bare Co(0001), Co atom (in C11H10Co2O5; bonded to 4 C, and to 4 Co of the surface) of the adsorbed product of the step CCTBA → CO* + C11H10Co2O5* (CCTBA dissociates at its Co-C bond), coverage 1.19 per nm²
functional: r²SCAN+rVV10
remark: the product may have lower forms
shortest bond length Co-C: 1.81 Å
longest bond length Co-C: 1.92 Å
shortest bond length Co-Co (to the surface): 2.33 Å
longest bond length Co-Co (to the surface): 2.79 Å
height above the adsorbate-free surface's top heavy atom: 1.9 Å

bare cubic TaN(100), distorted, Co atom (bonded to 5 C; one of 2 alike) of intact adsorbed dicobalt hexacarbonyl tert-butylacetylene, coverage 0.65 per nm²
functional: r²SCAN+rVV10
remark: the thin slab distorts; the surface is metastable, as it has a lower form; a lower magnetic state wasn't used; partly dissociated, with a bond stretched by over 18%
shortest bond length Co-C: 1.74 Å
longest bond length Co-C: 2.06 Å
height above the adsorbate-free surface's top heavy atom: 2.6 Å

bare monoclinic-phase HfO2 (-111) substrate, Co atom (bonded to 7 C, and to Hf of the surface) of intact adsorbed CoCp(CO)2, surface coverage 0.76 nm⁻²
functional: r²SCAN+rVV10
shortest bond length Co-C: 1.65 Å
longest bond length Co-C: 2.11 Å
bond length Co-Hf (to the surface): 3.35 Å
height above the adsorbate-free surface's top heavy atom: 1.9 Å

clean (111) surface of iridium, Co atom (in C10H9Co2O4; bonded to 3 C and Co, and to 2 Ir of the surface; one of 2 alike) of reacted dicobalt hexacarbonyl tert-butylacetylene (split into C10H9Co2O4 (on Ir), 2 × CO (on Ir) and H (on Ir)), surface coverage 0.63 nm⁻²
functional: r²SCAN+rVV10
remark: other products may be lower
shortest bond length Co-C: 1.73 Å
longest bond length Co-C: 1.98 Å
bond length Co-Co: 2.43 Å
shortest bond length Co-Ir (to the surface): 2.53 Å
longest bond length Co-Ir (to the surface): 2.85 Å
height above the adsorbate-free surface's top heavy atom: 2.2 Å